Q: What does PBE0-D3(BJ) give for the gas-phase reaction CdMe2 + NH3 → CdMe(NH2) + CH4 (remark: not checked against measurements)?
A: The enthalpy of reaction at 298 K is -17.7 kJ/mol and the ΔrS(298 K, 1 bar) is 13 J/(mol K).

Q: What does r2SCAN with semicore states give for a Zn atom (bonded to 4 O at 1.85 to 2.05 Å) in amorphous InGaZnO4 of low density (4.75 g/cm³) (defect-free, quenched sample 8) (remark: such values missed their lab check; a learned potential made the glass)?
A: The C_Q(⁶⁷Zn) is 31.5 MHz.

Task: estimate the r2SCAN meta-GGA result for vacancy-assisted iron migration in copper dialuminide in I4/mcm, No. 140 (Al-site substitutional–vacancy pair, vacancy also on the Al site) (remark: not checked against measurements).
Answer: solute–vacancy binding energy (positive = attractive) 0.04 eV

Task: estimate the r2SCAN+rVV10//rev-vdW-DF2 result for the reaction CH3CNHCH3* → CH3CNHCH2* + H* on Ru(0001) (remark: not checked against measurements).
Answer: surface reaction energy ΔE, each adsorbate in its own cell -0.23 eV

Q: What does r2SCAN+rVV10 give for the reaction SiHCl(g) → SiHCl* (addition to dangling bonds; the Si atom bridges the two sites) at two bonded surface atoms (bare Si and bare Si) on hydrogen-passivated silicon (110) surface outside the reaction site (1.25 nm² simulation cell)?
A: The minimum length of the two newly formed Si-Si bonds in the product state is 2.32 Å and the length of the longer of the two new Si–Si bonds in the product is 2.33 Å.

Q: What does rev-vdW-DF2 give for surface-bound SiI2 on IrSi (011) in the b < a < c axis setting, Si-terminated?
A: The adsorption-induced change in zero-point energy is 0.04 eV, the net QTAIM charge on the adsorbate is 0.51 e, the work function change upon adsorption at one adsorbate per 1.57 nm² is -0.11 eV and the highest harmonic wavenumber of the adsorbate is 427 cm⁻¹.

Q: What does RPBE + Boltzmann transport with electron-phonon scattering give for CrB-type niobium monoboride (unit cell chosen so that c < a < b) (remark: the same calculation in r2SCAN missed its lab check)?
A: The electrical resistivity due to phonon scattering at 295 K, current along a is 13.1 μΩ cm, the phonon-limited electrical resistivity along b at 295 K is 9.16 μΩ cm, the c-axis phonon-limited resistivity at 295 K is 8.57 μΩ cm, the phonon-limited resistivity 3/Tr(σ) at 295 K is 9.92 μΩ cm and the electron mean free path at 295 K, ρλ/ρph is 14.5 nm.

Task: estimate the rev-vdW-DF2//r2SCAN+rVV10 result for AlMe3 adsorbed on bare tetragonal SrTiO3(001), SrO-ended (molecular adsorption, coverage 0.83 nm⁻²) (remark: not checked against measurements; the real surface's reconstruction is left out).
Answer: adsorption energy relative to half a TMA dimer in the gas phase -2.36 eV